Simulation summary

Compound & Symmetry & experiment & Theory & Energy of cohesion [eV/atom] \\
\hline
orthorhombic calcium silicon nitride & Pbca & - & r2SCAN & 5.51 \\
B1 potassium fluoride & - & cohesive energy = 175.8 kcal/mol & r2SCAN & 3.79 \\